SrMg₂Bi₂ (I4/mmm, tetragonal) by r2SCAN+rVV10 => n(Bi 6s) per atom summed over filled states 1.9, centre of gravity of the occupied Bi 6s states with respect to the top of the valence band -10.96 eV, n(Bi 6p) per atom summed over filled states 4.8, centre of gravity of the occupied Bi 6p states with respect to the top of the valence band -2.43 eV
Ti2Al (Cmcm) by r²SCAN => n(Ti 3d) per atom summed over filled states 2.9, DOS-weighted average of E − EF over occupied Ti 3d states -1.22 eV, n(Al 3p) per atom summed over filled states 2.5, DOS-weighted average of E − EF over occupied Al 3p states -2.47 eV
C₆H₁₄F₄N₂O₂Zr (P1̄, triclinic) by r2SCAN+rVV10 => n(N 2p) per atom summed over filled states 2.8, centre of gravity of the occupied N 2p states with respect to the top of the valence band -3.93 eV, n(H 1s) per atom summed over filled states 0.7, centre of gravity of the occupied H 1s states with respect to the top of the valence band -4.60 eV, n(Zr 4d) per atom summed over filled states 1.5, centre of gravity of the occupied Zr 4d states with respect to the top of the valence band -4.00 eV
AgScSbS4 (Imma) by r²SCAN => n(Ag 4d) per atom summed over filled states 9.8, DOS-weighted average of E − EF over occupied Ag 4d states -3.38 eV, n(Sc 3d) per atom summed over filled states 1.6, n(Sb 5s) per atom summed over filled states 1.7, DOS-weighted average of E − EF over occupied Sb 5s states -9.21 eV, n(Sb 5p) per atom summed over filled states 2.3